First-principles data

Formula  Symmetry  Theory  Remark  Result
Ba₀.₅Sr₀.₅TiO₃–AgTa₀.₅Nb₀.₅O₃ heterointerface (substrate: KTaO₃(001))  -  a dielectric-dependent hybrid+SOC  -  hole barrier from the first layer into the second -0.377 eV; computed first layer's gap 3.22 eV; computed second layer's gap 2.68 eV
cubic YSb(100)/orthorhombic GeAsSe(001)  -  r2SCAN+rVV10  -  shortest distance across 3.06 Å; interface dipole -0.0696 eV
trigonal GeO₂(101̄1) covered by tetragonal CuAl₂(101)  -  r2SCAN+rVV10 with HSE06 band edges  this method failed a lab check: a barrier's change between two metals on one substrate  electron barrier 0.507 eV; hole barrier 4.93 eV
LaOI on In2Se3-oct  -  r2SCAN+rVV10 with HSE06 band edges  this method failed a lab check: barrier for holes  hole barrier from the lower sheet into the upper 0.116 eV
Cmc21 WP2(021) on P42/mnm MgH2(110), fit 3  -  r2SCAN+rVV10 with HSE06 band edges  this method failed a lab check: a barrier's change between two metals on one substrate  electron barrier 1.07 eV; hole barrier 3.81 eV
rhombohedral CaSnO₃(101̄4) covered by orthorhombic Ru₂Si(001)  -  r2SCAN+rVV10 with HSE06 band edges  this method failed a lab check: a barrier's change between two metals on one substrate  electron barrier 0.746 eV; hole barrier 4.06 eV
cubic Al(111)/cubic BAs(110)  -  r2SCAN+rVV10  -  shortest distance across 2.24 Å; interface dipole -0.939 eV
cubic Xe(100)/orthorhombic CsS(011)  -  r2SCAN+rVV10  -  work of separation 0.111 J/m²; shortest distance across 4.02 Å; interface dipole 0.0906 eV
monoclinic Ni₃Sn₄(100)/orthorhombic Sr₂PdO₃(001)  -  r2SCAN+rVV10  this method failed a lab check: work of separation  work of separation 1.45 J/m²
1L WSi₂N₄ contacted by Ta(100)  -  r2SCAN+rVV10  the sheet didn't stay whole  unrelaxed work of separation 1.24 J/m²; spacing 2.77 Å; work function of the contact 3.92 eV; change of vacuum level on adding the sheet -0.317 eV
hexagonal Zr(0001)/tetragonal TmOI(001)  -  r2SCAN+rVV10  this method failed a lab check: work of separation  work of separation 0.518 J/m²
tetragonal SmSF(001)/cubic KMgF₃(100)  -  r2SCAN+rVV10  -  work of separation 0.627 J/m²; shortest distance across 2.64 Å; interface dipole -0.233 eV
1L ZrS₃ contacted by Sn(101)  -  r2SCAN+rVV10 with HSE06 band edges  this method failed a lab check: a barrier's change between two contacts, against spectra  electron barrier 0.122 eV; hole barrier 1.90 eV
cubic YZn(110)/cubic HoNiSb(110)  -  r2SCAN+rVV10  this method failed a lab check: work of separation  work of separation 2.29 J/m²
Cmce KO(111) on F-43m InP(111)B  -  r2SCAN+rVV10  -  work of separation 0.801 J/m²; shortest distance across 2.09 Å; interface dipole -2.26 eV
cubic InP(110) covered by cubic Ta(110)  -  r2SCAN+rVV10 with HSE06 band edges  this method failed a lab check: a barrier's change between two metals on one substrate  electron barrier 0.273 eV; hole barrier 1.11 eV
cubic Ag(100)/tetragonal BaSrTi₂O₆(110) [perovskite (100)]  -  r2SCAN+rVV10  -  shortest distance across 2.40 Å; interface dipole 0.159 eV
scandium aluminum oxide Sc₃AlO₆  R3̄  DFT (r2SCAN)  -  formation energy -3.72 eV per atom
MnPtAl intermetallic  P6₃/mmc  DFT (r2SCAN)  -  density 10.30 g/cm³; energy above competing phases -14 meV/atom; cohesive energy 5.00 eV/atom; states at Fermi level 0.31 per eV per atom
trigonal CaI₂(0001) deposited on tetragonal La₂O₂Te(101)  -  r2SCAN+rVV10 with HSE06 band edges  -  valence offset (film less substrate) -3.64 eV; conduction offset (film less substrate) -1.98 eV
tetragonal MgF₂(110)/orthorhombic Ag₂O₃(110)  -  r2SCAN+rVV10  -  work of separation 0.507 J/m²; shortest distance across 2.07 Å; interface dipole 0.439 eV
Nb₃Pb in contact with HfSiO₄  -  r2SCAN with HSE06 band edges  a learned potential made the glass; doubtful  hole barrier 4.33 eV
PbBi2Te4 on PtO2  -  r2SCAN+rVV10 with HSE06 band edges  this method failed a lab check: barrier for holes  hole barrier from the lower sheet into the upper -2.36 eV
hexagonal MoTe₂(0001)/orthorhombic MgTe₂O₅(010)  -  r2SCAN+rVV10  -  work of separation 0.348 J/m²; shortest distance across 3.16 Å; interface dipole -0.202 eV
Ag(001) on LiCl(001) (rock salt structure)  -  r2SCAN+rVV10 with HSE06 band edges  -  electron barrier 3.44 eV
R-3m KYS2(10-11) on I-42d CuGaS2(110)  -  r2SCAN+rVV10  -  work of separation 0.380 J/m²; shortest distance across 2.28 Å; interface dipole -1.41 eV
tetragonal CoPt(100)/orthorhombic PtO₂(100)  -  r2SCAN+rVV10  this method failed a lab check: work of separation  work of separation 3.15 J/m²
rhombohedral RbIO₃(112̄0)/tetragonal AlGaAs₂(112) [zincblende (110)], lattice match 2  -  r2SCAN+rVV10  -  work of separation 0.684 J/m²; shortest distance across 1.84 Å; interface dipole -2.01 eV
GaN–In₀.₃₁₂₅Al₀.₃₇₅Ga₀.₃₁₂₅N heterointerface (substrate: GaN(101̄0))  -  HSE06+SOC  -  computed first layer's gap 3.22 eV; computed second layer's gap 2.79 eV
Co(0001)/SrO(110) interface  -  r2SCAN+rVV10 with HSE06 band edges  -  electron barrier 1.53 eV
F-43m AlAs(110) on P-1 Ca2V2O7(001)  -  r2SCAN+rVV10  -  work of separation 0.841 J/m²; shortest distance across 1.80 Å; interface dipole 1.47 eV
orthorhombic Y₄C₅(110)/tetragonal In(110)  -  r2SCAN+rVV10  -  work of separation 1.38 J/m²; shortest distance across 2.37 Å; contact potential -0.434 eV